Calculated properties

* WMoSe6 in P4mm: GGA-PBEsol (remark: doubtful) electronic density of states near the Fermi level (within about 0.2 eV) 0.333 states/eV per atom
* hexagonal ordered Ta0.5Nb0.5N in P-6m2, no. 187, +3.6% uniaxial strain along [1-100], other dimensions held: r²SCAN (remark: doubtful) electronic density of states near the Fermi level (within about 0.2 eV) 0.041 states/eV per atom
* tetragonal Ca2CdNiO6 in P4/mmm, no. 123, on the lattice of Ca2CuNiO6: BLYP electronic density of states near the Fermi level (within about 0.2 eV) 0.746 states/eV per atom, spin polarization near the Fermi level -47.31 %
* NaCl-type yttrium monoselenide, at 3 GPa: LDA (VWN) electronic density of states near the Fermi level (within about 0.2 eV) 0.476 states/eV per atom, average Fermi velocity 8.759 10⁵ m/s